Computed values

crystal, symmetry, theory, result
CsKZn2Cl6, C2/c, r2SCAN+rVV10 shifted to the HSE06 gap, direct absorption onset at α = 1 μm⁻¹ 5.87 eV; calculated offset of the absorption onset above the band gap 0.07 eV; direct absorption onset at α = 10 μm⁻¹ 6.47 eV; direct absorption coefficient at 589 nm 0.00 per μm; ideal solar cell efficiency for a 0.5 μm thick absorber with direct absorption only 0.0 %
La₃NiWO₆S₃, "P6₃/m, #176", DFT-r2SCAN, V/N 15.2 Å3/atom
Y₂CoIrAl₄, "Amm2, #38", DFT-r2SCAN, imaginary dielectric function ε_2 (interband only) at 3 eV 12; imaginary dielectric function ε_2 (interband only) at 5 eV 7.6
Nb₄C₂BiS, "P6̄m2, #187", DFT-r2SCAN, "ħω_p 4.49 eV; RMS Fermi velocity 4.88 ×10⁵ m/s; bulk resistivity × electron mean free path 13.0 ×10⁻¹⁶ Ω m²; ω_p,min 3.34 eV; plasma frequency along the direction where it is highest 4.96 eV; ρλ product along the best axis 10.7 ×10⁻¹⁶ Ω m²"